1. monoclinic MnAu$_{8}$Cu$_{2}$ (space group C2/m): GGA-PBEsol average distance from Au to its 12 nearest neighbors 2.827 Å